We ran r2SCAN+rVV10 on S-substituted anatase TiO₂(001) (5.5 O per nm² replaced by S, starting from the bare surface) (1.28 nm² cell) (remark: from a provisional projection; the starting surface has a lower form) and found that its mean S-Ti ICOHP for added sulfur bonded to 2 Ti is -4.39 eV and its mean ICOBI per S–Ti bond, added S with 2 Ti neighbours is 1.03.